compound	symmetry	case	theory	remark	energy of substitution [eV]
δ-WC	-	point defect Lu(W), 1 in 18	HSE	-	3.8
AuY2	Pnma	point defect Cd(Au), 1 in 8	r2SCAN+SOC	doubtful: it includes the strain energy of another functional's geometry	1.6